First-principles data

Nb (bcc) Sigma 11 CSL grain boundary (symmetric tilt, plane (113), rotation axis [1-10]); DFT (PBEsol) (remark: not checked against measurements); W_sep (work of separation) 4.22 J/m2
rock-salt TiN Σ3 (441)/(225)[1-10] asymmetric tilt grain boundary; DFT (PBEsol) (remark: not checked against measurements; the cut leaves faces that lie above the crystal's plain ones); W_sep (work of separation) 4.94 J/m2
Σ77 (645)[11-2] symmetric tilt grain boundary in fcc Rh; DFT (r2SCAN) (remark: not checked against measurements); W_sep (work of separation) 3.67 J/m2
the Σ3 (22-1)/(001)[1-10] asymmetric tilt grain boundary in CsCl-type NiAl; DFT (r2SCAN) (remark: not checked against measurements); W_sep (work of separation) 3.88 J/m2
fcc aluminum bicrystal with a Σ3 [1-10] asymmetric tilt boundary joining (77-5) and (-1 -1 11) planes; DFT (r2SCAN) (remark: not checked against measurements); W_sep (work of separation) 1.62 J/m2
the Σ13 (320)[001] symmetric tilt grain boundary in diamond-cubic Si; DFT (r2SCAN) (remark: not checked against measurements); W_sep (work of separation) 2.67 J/m2
beta-Ga2O3 (101) twin GB; DFT (r2SCAN) (remark: not checked against measurements); W_sep (work of separation) 2.96 J/m2
(331) twin boundary in C54 TiSi2, a < b < c; DFT (r2SCAN) (remark: not checked against measurements); W_sep (work of separation) 2.98 J/m2